Simulation summary

compound	system	functional	remark	E_onset (O K-edge, σ = 0.25 Mb) [eV]	E_centroid (O K-edge XAS, 528–548 eV) [eV]	position of the 1st of 4 absorption peaks at the O K edge [eV]	O K-edge XAS peak position (peak 2 of 4) [eV]	energy position of peak 3 of 4 in the O K-edge absorption spectrum [eV]	E_peak (O K-edge XAS, peak 4 of 4) [eV]
non-crystalline InGaZnO4 formed by cooling at 3 kelvin per picosecond	O atom (neighbours Ga at 1.83 Å (which has 4 O), In at 2.05 Å (5 O), In at 2.23 Å (6 O)), defect-free quenched configuration #5, spectral broadening 1 eV, measured ZnO peak used as the energy calibration standard	r²SCAN with half a core hole	such values missed their lab check; a learned potential made the glass	531.60	538.72	534.0	536.2	540.8	546.3